First-principles data

C dangling bond back-bonded to three Si atoms near the interface of SiO2 on the polar faces of 4H-SiC (model 2), 0.8 Å into the 4H-SiC from interface 2, the C face, (000-1), of 4H-SiC against SiO2, total charge 0, reaction: C• + H2 → C-H + H; r2SCAN + harmonic transition-state theory (remark: one path at one site in one model; only H's modes are counted; no tunnelling; the same calculation in HSE06 missed its lab check); ratio of forward rate constants for H and D, k_f(H)/k_f(D), at 125 °C: 4.0; ratio of forward rate constants for H and D, k_f(H)/k_f(D), at 400 °C: 2.7; reverse H/D kinetic isotope effect at 125 °C: 2.5; reverse H/D kinetic isotope effect at 400 °C: 2.0
a Si dangling bond (backed by two O and one Si) near the interface of SiO2 on Si(110), 1.4 Å into the amorphous SiO2 from interface 1, total charge 0, reaction: Si• + HCl → Si-Cl + H; r2SCAN + harmonic transition-state theory (remark: one path at one site in one model; only H's modes are counted, with one too many at the saddle; no tunnelling; not checked against measurements); ratio of forward rate constants for H and D, k_f(H)/k_f(D), at 125 °C: 2.2; ratio of forward rate constants for H and D, k_f(H)/k_f(D), at 400 °C: 1.4; reverse H/D kinetic isotope effect at 125 °C: 0.9; reverse H/D kinetic isotope effect at 400 °C: 0.9
Si dangling orbital (•Si≡Ge2O) in the near-interface region of HfO2/SiO2 on (001)-oriented Si0.75Ge0.25 strained to the Si lattice, 0.4 Å into the Si0.75Ge0.25 from interface 4, the lower (001) face of Si0.75Ge0.25 against SiO2, total charge 0, reaction: Si• + H2 → Si-H + H; r2SCAN + harmonic transition-state theory (remark: one path at one site in one model; the released atom ends up bonded, not free; only H's modes are counted; no tunnelling; the same calculation in HSE06 missed its lab check); ratio of forward rate constants for H and D, k_f(H)/k_f(D), at 125 °C: 4.8; ratio of forward rate constants for H and D, k_f(H)/k_f(D), at 400 °C: 2.8
near-interfacial V_O in an amorphous Al2O3/In3GaZn2O8 bilayer, both layers amorphous, 0.6 Å into the amorphous In3GaZn2O8 from interface 2, total charge +1, reaction: H in the O vacancy → the vacancy + H on a nearby anion; r2SCAN + harmonic transition-state theory (remark: one path at one site in one model; only H's modes are counted; no tunnelling; not checked against measurements); ratio of forward rate constants for H and D, k_f(H)/k_f(D), at 125 °C: 2.0; ratio of forward rate constants for H and D, k_f(H)/k_f(D), at 400 °C: 1.6
an As dangling bond (backed by one As, one Ga and one In) near the interface of Al2O3 on As-terminated In0.5Ga0.5As(001), 1.4 Å into the In0.5Ga0.5As from interface 2, the lower As-terminated (001) face of In0.5Ga0.5As against Al2O3, total charge -1, reaction: As-H + H in a bond of the channel → bare As + H2; r2SCAN + harmonic transition-state theory (remark: one path at one site in one model; the bonds that change differ from those named; only H's modes are counted; no tunnelling; not checked against measurements); ratio of forward rate constants for H and D, k_f(H)/k_f(D), at 125 °C: 3.2; ratio of forward rate constants for H and D, k_f(H)/k_f(D), at 400 °C: 2.1; reverse H/D kinetic isotope effect at 125 °C: 3.9; reverse H/D kinetic isotope effect at 400 °C: 2.6
SiO2 on Si0.75Ge0.25(001) strained to the silicon lattice, Si dangling bond (backed by two Si and one Ge, a model of the Pb1 centre) near the interface, 1.0 Å into the Si0.75Ge0.25 from interface 1, total charge +1, reaction: Si-H + H on an anion → bare Si + H2; r2SCAN + harmonic transition-state theory (remark: one path at one site in one model; the H2 is bound to the site; the reactants have a lower arrangement; only H's modes are counted; no tunnelling; the same calculation in HSE06 missed its lab check); ratio of forward rate constants for H and D, k_f(H)/k_f(D), at 125 °C: 2.7; ratio of forward rate constants for H and D, k_f(H)/k_f(D), at 400 °C: 1.9
near-interfacial V_O in an amorphous SiO2/InGaZnO4 bilayer, both layers amorphous, 3.1 Å into the amorphous InGaZnO4 from interface 2, total charge +1, reaction: H in the O vacancy → the vacancy + H on a nearby anion; r2SCAN + harmonic transition-state theory (remark: one path at one site in one model; only H's modes are counted; no tunnelling; not checked against measurements); ratio of forward rate constants for H and D, k_f(H)/k_f(D), at 125 °C: 1.9; ratio of forward rate constants for H and D, k_f(H)/k_f(D), at 400 °C: 1.6